Simulation summary

crystal; space group; system; functional; remark; mean O–In distance over 3 neighbors of the other O of the defect pair in a 64-site cell with one k-point [Å]; interatomic distance d_O–In averaged over 3 In atoms adjacent to one member of the defect's O pair (single-k-point calculation, 64-site supercell) [Å]
zinc blende indium phosphide; #216; (O_{P} + O_{P}) complex, defect charge +2, point group C2v; PBEsol at r2SCAN's lattice; the structure may be metastable in r2SCAN; 2.219; 2.203